Sn₆LaSr (space group R3̄m, #166); DFT (r2SCAN); color coordinate L*: 87; CIELAB a*: 0.00; b* coordinate in CIELAB colour space: 3; C*_ab: 3